Computed values

Formula	Symmetry	System	Functional	Remark	Result	observed
beta-GaS	P63/mmc	sheet, 2 layers	HSE06@PBE	-	VBM depth below vacuum 6.46 eV	GaS (P63/mmc): ionisation energy = 6.5 eV
Cd2SeTe	R3m	vanadium at the Cd position (next to 3 Se and 1 Te), 1 in 14	DFT-PBEsol	doubtful: the moment doesn't fit the electron count, so bands are partly filled on this k-mesh	cell spin magnetic moment 2.75 Bohr magnetons; maximum spin magnetic moment on a single atom 2.195 Bohr magnetons	-